First-principles data

crystal, case, method, remark, result
V_O centre in the near-interface region of Al2O3 on cation-terminated In0.5Ga0.5As(001), "0.8 Å into the amorphous Al2O3 from interface 2, the lower cation-terminated (001) face of In0.5Ga0.5As against Al2O3, at a site bonded to 1 Al + 1 Ga + 1 In", DFT (r2SCAN), one site in one model; a metastable level in HSE06; includes a wider rearrangement of the stack; a lower structure may be missing; the same calculation in HSE06 missed its lab check, "ε(+2/+1) − E_VBM, In0.5Ga0.5As 0.04 eV"
amorphous Al2O3 with 7.2 OH per nm², "reaction O-H* + Mo(MeCp)(CO)2(NO) → O-Mo(CO)2(NO)* + MeCpH (Mo(MeCp)(CO)2(NO) = dicarbonyl(methylcyclopentadienyl)(nitrosyl)molybdenum) at a full inhibitor layer of acetic acid (bound by AcOH + OH* → C2H3O2* + H2O; 5.4 per nm²), less one molecule per cell,, 1.11 nm² cell, gas at 10 Pa", transition-state theory on ωB97M-V//r²SCAN+rVV10, not checked against measurements; a higher saddle may lie on the way; an unconfirmed saddle; one patch of a glass that a learned potential made; the reference layer relaxed to a lower form; the slab has a lower form; with estimated vibrations, log10 of the rate constant from the adsorbed state in s⁻¹ at 250 °C -18.9
splitting of a free PF4 molecule into neutral PF3 and F fragments, -, CCSD(T)//ωB97X-D3(BJ), not checked against measurements, bond dissociation energy (BDE) at 0 K 2.33 eV
"InGaZnO4 (amorphous, quench rate = 3 K/ps)", "O atom (bonded to 2 In and 1 Zn; 2.66 Å from the defect) at interstitial H (charge -1; as H on metal; nearest metals Zn at 1.6 Å, Zn at 1.7 Å, Ga at 2.7 Å, In at 2.9 Å and In at 3.3 Å)", DFT (r2SCAN), "not checked against measurements; a learned potential made the glass; usually not the lowest form at this charge; without the cell's charged background, about 0.2 eV higher per unit of positive charge; with the core hole its sign may differ", initial-state O 1s core-level shift (CLS) from the mean O binding energy in the defect-free film -0.87 eV; initial-state ΔBE(O 1s) vs. the same atom without the defect -0.40 eV
Al substituting for Si at the (113) twin boundary in C54 TiSi2, "substituting on the most compressed Si site, one solute atom per 0.72 nm², with a the shortest axis and c the longest", DFT (r2SCAN), not checked against measurements, E_seg vs. substitutional solute in bulk TiSi2 (E_seg < 0: segregation favored) 0.25 eV
zincblende gallium phosphide, "Sb_Ga, q = +2, defect density 1×10²⁰ cm⁻³, without phonon-carrier scattering", r²SCAN + T-matrix and Boltzmann transport, this method missed its lab check on dopants that give free carriers; the defect's scattering is probably a little low, mean defect scattering rate of 0.5 THz phonons 0.0068 ns⁻¹; mean defect scattering rate of 1 THz phonons 0.13 ns⁻¹; mean defect scattering rate of 1.5 THz phonons 0.87 ns⁻¹; mean defect scattering rate of 2 THz phonons 4.7 ns⁻¹; mean defect scattering rate of 3 THz phonons 52 ns⁻¹
TiO2 glass, "reaction Ti-O + H2 → Ti-H + H-O of one molecule with one Ti-O bond, lowest value found among bonds of this type", rev-vdW-DF2 on r²SCAN+rVV10 geometries, "barely checked against measurements; a learned potential made the glass; probably about 0.2 eV too low, to judge by coupled cluster on molecules; the search is unsure in glasses with a metal; reducing the cations instead may be far more favourable; the attacked bond doesn't fully break", ΔE‡ (relative to the separated gas molecule and glass) 1.20 eV
dissociation of Ta(NH3)Br2* into Ta(NH2)Br2* and H* on N-terminated ε-TaN(10-11), -, RPBE//rev-vdW-DF2, this method puts whole depositions too far uphill, reaction energy at infinite separation of the adsorbed species -1.18 eV
interstitial O in a stack of amorphous Ta2O5 between TiN(001) electrodes, "2.2 Å inside the electrode from interface 1, 8.6×10¹³ per cm²", hybrid DFT (HSE06), one site in one model; the defect moves or rebonds away from this site, "q_B(O), the net Bader charge -1.46 e"
•Ge≡Ge3 defect near the HfO2/Ge(001) interface, "0.7 Å into the Ge from interface 2, the lower (001) face of Ge against HfO2, total charge +1, reaction: Ge-H + H in a bond of the channel → bare Ge + H2", DFT (r2SCAN), "one path at one site in one model; an end point may not be fully relaxed; may include a change elsewhere in the stack; more than one step, with one saddle converged; the path dips below its end; the reactants have a lower arrangement; only H's modes are counted; not checked against measurements", "ΔZPE of the forward barrier for H -0.084 eV; zero-point energy of the transition state minus that of the reactant state, with deuterium -0.059 eV; ΔE_ZPE,rev (H) -0.070 eV; zero-point correction to the reverse barrier with deuterium -0.049 eV; ZPE(final state) − ZPE(initial state), H isotope -0.014 eV; ΔZPE of reaction for D -0.010 eV"
Zr at the coincidence interface of Ru(0001) with β-Si3N4(0001), "one solute atom per 1.58 nm², matched at 25:3 surface cells, rotated by 30°, Si3N4 strained by 2.6% and 2.6%", DFT (r2SCAN), "not checked against measurements; an idealized interface, with no sites tried inside the Si3N4", "lowest segregation energy, referenced to a substitutional site in bulk Ru (negative values favour segregation) -2.42 eV"
free pair of neutral magnesium and phosphorus atoms, "zero of energy at infinitely separated atoms, lowest electronic state obtained", scalar-relativistic r²SCAN, not checked against measurements, interatomic potential energy U(r) at r = 0.125 Å 9278.3 eV; interatomic potential energy U(r) at r = 0.15 Å 6839.3 eV; interatomic potential energy U(r) at r = 0.2 Å 4026.2 eV; interatomic potential energy U(r) at r = 0.25 Å 2533.3 eV; interatomic potential energy U(r) at r = 0.3 Å 1686.9 eV; interatomic potential energy U(r) at r = 0.35 Å 1184.2 eV